Ru(0001), with a quarter layer of O in hcp hollows (2×2), reaction Ru(dmbd)(CO)3 → Ru(dmbd)(CO)2* + CO* (Ru(dmbd)(CO)3 = tricarbonyl(2,3-dimethylbutadiene)ruthenium), 1.01 nm² cell by r2SCAN+rVV10 (remark: not checked against measurements) -> reaction energy from the separated reactants to the adsorbed products -3.82 eV
MoOF* → MoF* + O* on Mo(110) precovered with 7.1 N/nm², surface cell area 1.12 nm² by RPBE//rev-vdW-DF2 (remark: this method puts whole depositions too far uphill; the layer rearranges into a higher form than its reference, and a lower one may exist) -> reaction energy for separately adsorbed reactants and products -0.70 eV